First-principles data

- Si-Si bond of the SiGe cluster model Si(OH)3-Si(SiH3)2GeH3 undergoing oxidation by peroxyacetic acid in aqueous solution, 3 further explicit waters, etchant at 1 mol/L, multistep oxidation: ωB97M-V/C-PCM//B3LYP-D4 (remark: this method missed its lab check) Gibbs energy change ΔG for forming the prereaction complex from the separated reactants at 25 °C 21.0 kJ/mol, G_rel of the Si–O bond-forming, H-transfer transition state TS1 (25 °C, zero at separated reactants) 78.2 kJ/mol, relative Gibbs energy of intermediate 1 (adduct, 25 °C, separated reactants = 0) 68.9 kJ/mol, second-intermediate free energy referenced to the free reactants (adduct, 25 °C) 51.0 kJ/mol, ΔG of TS3 relative to separated reactants (Si–O formation, Si–Si and O–O scission, H transfer, 25 °C) 74.7 kJ/mol, Gibbs energy ΔG of the post-reactive complex relative to the reactants at infinite separation (25 °C) -497.1 kJ/mol
- wurtzite Al0.75Sc0.25N with 2.08% of the anions replaced by As, stress-free, one quasi-random Al36Sc12N47As cell, uniform polarization reversal through the layered hexagonal structure: DFT-LDA (remark: not checked against measurements) activation barrier for ferroelectric switching 121.0 meV per formula unit, energy of the switched state relative to the initial state, with the dopant sites unchanged 14.9 meV per formula unit, spontaneous polarization Ps (half the switched charge along c) 113.0 μC/cm2
- tetragonal Hf2Si (dihafnium silicide) (space group I4/mcm), randomly distributed Hf vacancies, 6.2 per 100 lattice sites, or 9% of the Hf sites: LDA on PBEsol geometries (remark: not fully relaxed) electronic density of states at the Fermi energy, N(EF) 0.68 states/(eV atom)
- wurtzite zinc oxide, Cu_{Zn}-N_{O} associate, charge 0, Cs symmetry: r2SCAN meta-GGA N-Cu bond distance at the defect site 1.839 Å, total magnetic moment (spin contribution) 2 μB
- hexagonal gallium nitride, Pt_{Ga} defect, charge +1, spin 1, about Cs symmetry, nucleus: Ga with 4 N at 1.93 to 1.99 Å, 3.16 Å from the atom with the most spin, mean of 2 alike: DD-PBE0 on HSE06 geometries (remark: the ground state is unsure) ⁶⁹Ga nuclear quadrupole coupling eQV_zz/h 17.7 MHz, Voronoi spin population of the atom -0.001 electrons
- Mo3Al (space group Pm-3n), free-standing 0.61 nm thick (110) film, 7 atomic layers, both faces Mo-terminated and cut 0.87 Å above the next Al layer: RPBE on rescaled r²SCAN geometries (remark: this method missed its lab check on elements' work functions) work function Φ 3.66 eV
- cubic Cu (copper) (space group Fm-3m), in tension along [211], other stresses relaxed: r2SCAN meta-GGA (remark: not checked against measurements; approximate; only a few wavevectors were tested) σ_true at first loss of stability (elastic instability) 10.5 GPa, tensile ε_eng at instability onset 8.1 %
- TiN(111), with a full layer of NH in the places of the next N, reacted HBr (split into Br (with no bond to the surface) and H (on N)), coverage 1.08 per nm²: r²SCAN on r²SCAN+rVV10 geometries (remark: an idealized termination; other products may be lower) work function Φ of the adsorbate/substrate system 4.76 eV